The (11-20) surface plane of As1 Hf2 P1 (R3m) (10.9 Å slab) was studied in DFT (r2SCAN), where its density of states within about 0.2 eV of the Fermi energy equals 0.459 states/eV per atom.
A neutral vanadium-on-niobium antisite in C1 Nb1 V1 (C2/m) (36-atom supercell) was studied in optPBE-vdW, where its density of states within about 0.4 eV of the Fermi energy equals 0.638 states/eV per atom.
Co2 Fe7 Ge2 Mn5 (Pm) was studied in DFT (r2SCAN), where its average nearest-neighbor distance around Fe (CN = 8) equals 2.502 Å and its average nearest-neighbor distance around Mn (CN = 8) equals 2.505 Å.
Al2 In1 Ir4 Sn3 (Pm) was studied in HISS, where its theoretical VBM–CBM gap equals 0.0 eV.